DFT results

r2SCAN meta-GGA gives MoO$_{3}$ (molybdenum trioxide) (No. 9) a magnetic moment of 0.0 μB/atom. r2SCAN+rVV10 predicts that Na3TlCl4 (Pm-3m) has a magnetic moment of 0.0 μB/atom. r2SCAN meta-GGA gives TlNbTeO6 (Ima2) a magnetic moment of 0.0 μB/atom. r2SCAN+rVV10 predicts that Ga$_{2}$Cs$_{3}$BTe$_{2}$S$_{4}$ (No. 2) has a magnetic moment of 0.0 μB/atom. r2SCAN meta-GGA gives WCu$_{2}$Te$_{2}$Se$_{2}$ (No. 42) a magnetic moment of 0.0 μB/atom. r2SCAN+rVV10 gives HfLa$_{2}$Te$_{4}$S (No. 55) a magnetic moment of 0.0 μB/atom. r2SCAN meta-GGA predicts that yttrium iridium oxide (Y$_{6}$IrO$_{12}$) (No. 148) has a magnetic moment of 0.0 μB/atom. DFT (PBEsol) predicts that La$_{3}$AsTe$_{3}$ (No. 198) has a magnetic moment of 0.0 μB/atom. r2SCAN+rVV10 gives thallium silver telluride (TlAgTe$_{2}$) (No. 129) a magnetic moment of 0.0 μB/atom. DFT (PBEsol) predicts that Sn$_{12}$Au$_{11}$ReMg$_{6}$Sc$_{6}$ (No. 6) has a magnetic moment of 0.0 μB/atom. r2SCAN meta-GGA gives intermetallic K$_{3}$Pd$_{8}$Hg (No. 160) a magnetic moment of 0.0 μB/atom. r2SCAN meta-GGA gives NaPt8 (P3m1) a magnetic moment of 0.0 μB/atom. r2SCAN+rVV10 predicts that HgGe10 (P6/mmm) has a magnetic moment of 0.0 μB/atom. r2SCAN meta-GGA predicts that LaPaNi2Si2 (P-3m1) has a magnetic moment of 0.0 μB/atom. DFT (PBEsol) predicts that hafnium antimonide (Hf$_{2}$Sb) (No. 129) has a magnetic moment of 0.0 μB/atom. r2SCAN meta-GGA predicts that Ni3GaTe2 (P63/mmc) has a magnetic moment of 0.0 μB/atom. r2SCAN+rVV10 gives copper niobium selenide (CuNbSe$_{2}$) (No. 186) a magnetic moment of 0.0 μB/atom. r2SCAN meta-GGA predicts that indium aluminum nitride (In$_{2}$AlN$_{3}$) (No. 36) has a magnetic moment of 0.0 μB/atom. r2SCAN meta-GGA gives ScMnCo (P4122) a magnetic moment of 1.2 μB/atom. r2SCAN meta-GGA predicts that protactinium silicide (Pa$_{3}$Si) (No. 221) has a magnetic moment of 0.0 μB/atom. r2SCAN meta-GGA gives Pa$_{3}$Y$_{3}$Ge$_{2}$Si$_{9}$ (No. 25) a magnetic moment of 0.0 μB/atom. r2SCAN meta-GGA predicts that L21 AlZrPd$_{2}$ has a magnetic moment of 0.0 μB/atom. r2SCAN meta-GGA predicts that rubidium scandium oxide (RbScO$_{2}$) (No. 166) has a magnetic moment of 0.0 μB/atom. r2SCAN meta-GGA predicts that LiGa2PN4 (I-4) has a magnetic moment of 0.0 μB/atom.